{"compound": "BiLuCl6", "space_group": "C2", "method": "GGA-PBEsol", "magnetic moment per atom [Bohr magnetons per atom]": 0.00}
{"compound": "Mg4Al2Te7", "space_group": "C2", "method": "r²SCAN", "E_f [eV per atom]": -0.86}